First-principles data

DFT-PBEsol gives PuGe2 in C2/c (+1.5% uniaxial strain along [001]) a c of 8.446 Å. LDA+SOC predicts that ordered Mg₀.₅Zn₀.₅La₂Ag in R3̄m, rhombohedral (uniaxial [0001] strain of +0.5%) has a density of states N(E) averaged over approximately EF ± 0.2 eV of 1.180 states/eV per atom. DFT-PBEsol gives Ga₂In₄AsSb₅ in Pmm2, orthorhombic a θD from elastic constants of 212.7 K. DFT-PBEsol gives Ni2Co4Pd in R3m a net magnetic moment μ of 1.2 μB/atom.